Simulation summary

An Au substitutional on Ti in rutile titanium dioxide in P4_2/mnm, No. 136 (net spin moment of 1 μB for the 0 charge state and 0 μB for the -1, metastable (not ground-state) structure at 0 and -1) was studied in HSE06 (remark: one charge is never the lowest (negative U); depends on the cell's size; a lower state was found; from an extrapolated curve; such barriers missed their lab check, and real ones can be far lower), where its classical capture barrier from the configuration-coordinate curves (electron capture at charge 0) equals 0.20 eV.
Brittle cleavage along a (111) sheet of As solutes occupying Si lattice sites in cubic silicon in Fd-3m, No. 227 (arsenic sheet concentration 7.8/nm², equivalent to 1 in each primitive planar cell, neutral supercell, split at an interlayer distance of 2.36 Å) was studied in r2SCAN+rVV10 on r2SCAN geometries (remark: not checked against measurements; the guests' form in the crystal is probably only metastable), where its change in the relaxed work of separation per As atom (its segregation energy from the crystal to the new surface, negative if it embrittles) equals -2.05 eV, its relative change in the relaxed work of separation (from the pure crystal's) equals -75.1 % and its relaxed work of separation (both faces together) equals 0.846 J/m².
The band of the O-C stretch of CH3 bonded to O (one mode per cell) at the reacting site before the step OMe* → O* + CH3* (earlier: OMe is adsorbed alone) on pristine Ru(0001) (computational cell 1.0 nm² in area) was studied in r2SCAN+rVV10, where its mean length of the stretching bonds equals 1.432 Å and its Cartesian force constant between the bond's two atoms (along the bond) equals 17.1 eV/Å².
Within r2SCAN+rVV10, the band of the umbrella of CH3 bonded to C (3 modes per cell) at the reacting site after the step O-HfCl3* + tBuOH → O-HfCl2(OtBu)* + HCl (earlier: HfCl4 binds at O-H and loses Cl as HCl) on (101) surface of α-cristobalite SiO2 with 4.9 Q³ silanols/nm² (computational cell 1.6 nm² in area) (remark: not checked against measurements; the product may have lower forms) is found to have an infrared intensity (per cell, field normal to the surface) of 15 km/mol.